Simulation summary

compound & case & method & remark & ΔE$_{seg}$ for the most stable segregation site, bulk Rh substitutional reference (negative = attractive) [eV] \\
\hline
Ti at the Σ11 (113)[1-10] symmetric tilt grain boundary of fcc Rh & Γ = 1/0.84 atoms/nm² & RPBE & the same calculation in r2SCAN missed its lab check & -0.04 \\